| Formula | Theory | Remark | Activation energy (Ea) relative to the adsorbed reactant state [eV] |
|---|---|---|---|
| the reaction CH3C* → CH3* + C* on Mo(111) | rev-vdW-DF2 | this method missed its lab check | 1.05 |